First-principles data

Within r²SCAN, ZrTi2AgN in P4/mmm, No. 123 is found to have a mean spins with what they induce (Ti) of 0.57 μB.

Within r2SCAN+U+rVV10, FePtCl6 in C2/c, No. 15 is found to have a mean spins with what they induce (Fe) of 4 μB.

6H hexagonal perovskite Ba3Cr2MoO9 was studied in r²SCAN, where its mean spins with what they induce (Cr) equals 2.85 μB.

Ti6MnSb2 in P-62m was studied in r²SCAN, where its mean spins with what they induce (Mn) equals 2.53 μB.

SnVSe2 in P63/mmc, No. 194 was studied in r²SCAN, where its mean spins with what they induce (V) equals 1.11 μB.

Within r2SCAN+U, Ca4VF10 in C2/m, No. 12 is found to have a mean spins with what they induce (V) of 3 μB.

Within r2SCAN+U, CaTiF5 in C2/c, No. 15 is found to have a mean spins with what they induce (Ti) of 1 μB.

Within r²SCAN, TiV2O4 in Fd-3m, No. 227 is found to have a mean spins with what they induce (V) of 2.72 μB.

Within r2SCAN+U+rVV10, Al2TiBr8 in C2/c, No. 15 is found to have a mean spins with what they induce (Ti) of 2 μB.

Ni2ZrSi in P63/mmc, No. 194 was studied in r²SCAN, where its mean spins with what they induce (Ni) equals 0.12 μB.

Within r2SCAN+rVV10, Mg3MnSe4 in P-43m, No. 215 is found to have a mean spins with what they induce (Mn) of 5 μB.

Cu3MgNi4O12 in Im-3, No. 204 was studied in r²SCAN, where its mean spins with what they induce (Ni) equals 0.75 μB.